According to BEEF-vdW, a Zn atom occupying an Al lattice site (ZnAl) in Nb₃Al₂C (P4₁32) (1-in-8 replacement) has a calculated energy gap between occupied and unoccupied states of 0.000 eV.